Simulation summary

(101)-oriented α-cristobalite SiO$_2$ with surface chlorine at an areal density of 4.9 × 10¹⁴ cm⁻², one impact of a neutral 25 eV Ar atom, incident along the normal, on a line that passes 1.52 Å from Cl 1.5 Å above the top and 1.48 Å from Si 0.5 Å below the top, slab at 0 K, depths below the host's highest atom, negative above it by r2SCAN molecular dynamics (remark: one trajectory, not a mean) -> projectile depth in the 1.2 fs snapshot -4.85 angstrom, projectile depth in the 7.1 fs snapshot -4.20 angstrom, projectile depth in the 13 fs snapshot -3.56 angstrom, projectile depth in the 19 fs snapshot -2.92 angstrom, projectile depth in the 25.3 fs snapshot -2.33 angstrom, projectile depth in the 26.7 fs snapshot -2.21 angstrom
Br-Si(100)(2×1) with one Si-Br bond on each dimer atom, one impact of a neutral 50 eV Ar atom, incident along the normal, on a line that passes 0.93 Å from Br 2.1 Å above the top and 0.70 Å from Si at the top, slab at 0 K, depths below the host's highest atom, negative above it by r2SCAN molecular dynamics (remark: one trajectory, not a mean) -> projectile depth in the 24.2 fs snapshot -2.70 angstrom, projectile depth in the 30.1 fs snapshot -2.35 angstrom, projectile depth in the 47.4 fs snapshot -1.43 angstrom, projectile depth in the 105.5 fs snapshot -0.59 angstrom, projectile depth in the 183.4 fs snapshot -2.04 angstrom, projectile depth in the 255.1 fs snapshot -3.85 angstrom
β-Si3N4(0001) with 6.0 NH2 and 6.0 NH per nm², one impact of a neutral 50 eV Ar atom, incident along the normal, on a line that passes 1.55 Å from H 0.1 Å above the top and 0.40 Å from H 0.8 Å below the top, slab at 0 K, depths below the host's highest atom, negative above it by r2SCAN molecular dynamics (remark: one trajectory, not a mean) -> projectile depth in the 23.1 fs snapshot 0.50 angstrom, projectile depth in the 30.2 fs snapshot 1.09 angstrom, projectile depth in the 65.7 fs snapshot 1.76 angstrom, projectile depth in the 105.5 fs snapshot 0.64 angstrom, projectile depth in the 146.9 fs snapshot -1.18 angstrom, projectile depth in the 171.7 fs snapshot -2.35 angstrom
clean Ru(0001), one impact of a neutral 75 eV Ar atom, incident along the normal, aimed at a point 0.1 Å from the middle of the widest gap between the top atoms, on a line that passes 1.46 Å from Ru at the top and 1.58 Å from Ru at the top, slab at 0 K, depths below the host's highest atom, negative above it by r2SCAN molecular dynamics (remark: one trajectory, not a mean) -> projectile depth in the 0.7 fs snapshot -3.87 angstrom, projectile depth in the 4.1 fs snapshot -3.22 angstrom, projectile depth in the 7.5 fs snapshot -2.57 angstrom, projectile depth in the 10.9 fs snapshot -1.92 angstrom, projectile depth in the 14.4 fs snapshot -1.27 angstrom, projectile depth in the 18.2 fs snapshot -0.63 angstrom
Cl/Si$_{0.5}$Ge$_{0.5}$(100)-(2×1) at a coverage of 1 Cl per dimer atom, one impact of a neutral 50 eV Ar atom, incident at 75° from the normal, on a line that passes 1.96 Å from Cl 2.0 Å above the top and 1.78 Å from Cl 1.9 Å above the top, slab at 0 K, depths below the host's highest atom, negative above it by r2SCAN molecular dynamics (remark: one trajectory, not a mean) -> projectile depth in the 0.8 fs snapshot -5.48 angstrom, projectile depth in the 5 fs snapshot -5.31 angstrom, projectile depth in the 9.2 fs snapshot -5.14 angstrom, projectile depth in the 13.4 fs snapshot -4.97 angstrom, projectile depth in the 17.6 fs snapshot -4.81 angstrom, projectile depth in the 21.7 fs snapshot -4.64 angstrom
hydroxylated m-HfO$_2$($\bar{1}$11) (2.3 terminal + 2.3 bridging OH nm⁻²) after 4.6 nm⁻² OH → Cl exchanges, one impact of a neutral 25 eV Ar atom, incident along the normal, aimed at a point 0.1 Å from the highest Hf atom, on a line that passes 1.97 Å from Cl 1.2 Å above the top and 0.10 Å from Hf 0.3 Å below the top, slab at 0 K, depths below the host's highest atom, negative above it by r2SCAN molecular dynamics (remark: one trajectory, not a mean) -> projectile depth in the 36.3 fs snapshot -1.24 angstrom, projectile depth in the 47.8 fs snapshot -1.82 angstrom, projectile depth in the 57 fs snapshot -2.39 angstrom, projectile depth in the 66 fs snapshot -2.97 angstrom, projectile depth in the 75.1 fs snapshot -3.54 angstrom